InGaZnO4 in the amorphous phase, O atom (bonded to 1 In and 2 Ga; 3.14 Å from the defect) at an O vacancy (charge +2; the missing O was bonded to 3 In and 1 Ga; nearest metals In at 2.2 Å, Ga at 2.4 Å, In at 2.4 Å, In at 2.6 Å and Ga at 3.4 Å) by DFT (r2SCAN) (remark: such values missed their lab check; a learned potential made the glass) -> nuclear quadrupole coupling constant C_Q of ¹⁷O 3.76 MHz, asymmetry parameter of the nuclear quadrupole interaction 0.72